Simulation summary

| Crystal | Symmetry | System | Method | Remark | Nearest-neighbor Pt-Se distance (charge state +1) [Å] |
|---|---|---|---|---|---|
| 2H-WSe2 | P63/mmc, no. 194 | Pt interstitial | DD-RSH-CAM | this charge state isn't settled | 2.32 |